First-principles data

formula  space group  theory  remark  speed of sound (shear waves, polycrystal) [km/s]  elastic-constant Debye temperature T_D [K]
GaAlFe₄Zr₄  C2/m  SevenNet-l3i5 (machine-learned potential)  -  1.993  265.5
Mg2SnZnO4  Pmm2  r2SCAN+rVV10  -  3.310  483.9
Cu₇FeCo₂  Pm  PET-OMat-S (machine-learned potential)  -  2.493  367.9
In3GaSeS3  Pm  GGA-PBEsol  doubtful: it relaxed to a cell whose proportions differ from the given one's by over 8%  2.020  234.8
ZnCd4S3Te2  P1  Stillinger-Weber (force field)  -  2.366  261.4
Mg₂SiGeO₆  C2/m  rigid-ion Morse (force field)  -  3.998  641.5
LuSbO₄  Cmmm  DFT-LDA  -  3.325  477.5
Sn2GeSi5  Pmm2  HISS  -  3.798  437.7